| compound | functional | remark | result |
|---|---|---|---|
| P4/mmm TiAlN2(110) [rock salt (100)] on P4/mcc TaTe4(100) | r²SCAN+rVV10 | - | ideal work of separation 0.96 J m⁻²; smallest cross-interface atomic separation 2.69 Å; interfacial contact potential -2.26 eV |
| TiAl(101) on Ti-ended CaTiO3(010) (orthorhombic perovskite structure) | r²SCAN+rVV10 | this method failed a lab check: a work of adhesion's change between two substrates | ideal work of separation 1.98 J m⁻²; work of adhesion (lesser of the work of separation and twice the metal surface energy) 1.98 J m⁻²; contact angle θ 92 ° |